DFT results

r2SCAN+rVV10 predicts that polar orthorhombic (Pca21) ZrO₂ with Ce on 12.5% of the cation sites (Zr₂₈Ce₄O₆₄ SQS (one configuration), (001) film, in-plane strain 0% biaxial, single domain, long axis labelled 1, polarization axis labelled 3 with its sense taken from the fluorite parent) (remark: not checked against measurements) has an elastic stiffness C44 of 81 GPa, an elastic stiffness C55 of 78 GPa and an elastic stiffness C66 of 111 GPa.

PBEsol gives Y- and Ta-codoped o-Hf₀.₅Zr₀.₅O₂ (Pca2₁), Y at 12.5% and Ta at 12.5% of the cation sublattice (unstressed, one Hf₁₂Zr₁₂Y₄Ta₄O₆₄ special quasi-random structure, single-domain, long axis labelled 1, positive 3 along the polarization relative to the fluorite parent phase) (remark: not checked against measurements) an elastic stiffness C44 of 82 GPa, an elastic stiffness C55 of 81 GPa and an elastic stiffness C66 of 120 GPa.

LDA gives polar orthorhombic (Pca21) Hf₀.₅Zr₀.₅O₂ with Ca on 3.12% of the cation sites and compensating vacancies on 1.56% of the O sites (Zr₁₆Hf₁₅CaO₆₃ SQS (one configuration), (001) film, in-plane strain 0% biaxial, single domain, long axis labelled 1, polarization axis labelled 3 with its sense taken from the fluorite parent) (remark: not checked against measurements) an elastic stiffness C44 of 86 GPa, an elastic stiffness C55 of 88 GPa and an elastic stiffness C66 of 123 GPa.

LDA predicts that Al-doped, O-deficient Pca2_1 ZrO₂ with Al on 6.25% of cation sites and O vacancies on 1.56% (charge-compensating) plus 3.12% (uncompensated) of the O sites (unstressed, one Zr₃₀Al₂O₆₁ special quasi-random structure, single-domain, long axis labelled 1, positive 3 along the polarization relative to the fluorite parent phase) (remark: not checked against measurements) has an elastic stiffness C44 of 73 GPa, an elastic stiffness C55 of 64 GPa and an elastic stiffness C66 of 105 GPa.

r2SCAN gives the polar Pca2₁ phase of Hf₀.₅Zr₀.₅O₂ with 12.5 cat.% Nb and N on 6.25% of anion sites (unstressed, one Hf₁₄Zr₁₄Nb₄O₆₀N₄ special quasi-random structure, single-domain, long axis labelled 1, positive 3 along the polarization relative to the fluorite parent phase) (remark: not checked against measurements) an elastic stiffness C44 of 89 GPa, an elastic stiffness C55 of 86 GPa and an elastic stiffness C66 of 124 GPa.

LDA gives Sc- and P-codoped o-HfO₂ (Pca2₁), Sc at 9.38% and P at 9.38% of the cation sublattice (unstressed, one Hf₂₆Sc₃P₃O₆₄ special quasi-random structure, single-domain, long axis labelled 1, positive 3 along the polarization relative to the fluorite parent phase) (remark: not checked against measurements) an elastic stiffness C44 of 80 GPa, an elastic stiffness C55 of 69 GPa and an elastic stiffness C66 of 91 GPa.

LDA predicts that polar orthorhombic ZrO₂ with both Sn substitution (3.12% of cation sites) and uncompensated O-site vacancies (3.12% of O sites) (unstressed, one Zr₃₁SnO₆₂ special quasi-random structure, single-domain, long axis labelled 1, positive 3 along the polarization relative to the fluorite parent phase) (remark: not checked against measurements) has an elastic stiffness C44 of 82 GPa, an elastic stiffness C55 of 86 GPa and an elastic stiffness C66 of 114 GPa.

PBEsol predicts that polar orthorhombic (Pca21) Hf₀.₅Zr₀.₅O₂ with Al on 18.8% of the cation sites and compensating vacancies on 4.69% of the O sites (unstressed, one Hf₁₃Zr₁₃Al₆O₆₁ special quasi-random structure, single-domain, long axis labelled 1, positive 3 along the polarization relative to the fluorite parent phase) (remark: not checked against measurements) has an elastic stiffness C44 of 73 GPa, an elastic stiffness C55 of 64 GPa and an elastic stiffness C66 of 79 GPa.